First-principles data

Compound; System; Functional; Remark; pre-reaction adsorption energy (negative = favorable) [eV]; Reaction energy ΔE_r (free reactants → free products) [eV]; Energy of the adsorbed products relative to the separated reactants [eV]; Energy required to desorb the volatile reaction product [eV]
α-cristobalite SiO2(101) with 4.9 × 10¹⁴ NH2 cm⁻²; "etch step (*O)SiF3 + Cl2(g) → *OCl + SiClF3(g) (Cl2 breaking the last Si-O back bond; once the site has reacted with 2 HF), cell area 1.63 nm²"; HSE06-D3(BJ)//r2SCAN+rVV10; "not checked against measurements; the surface is metastable, as it has a lower form"; -0.40; 1.56; 1.24; 0.32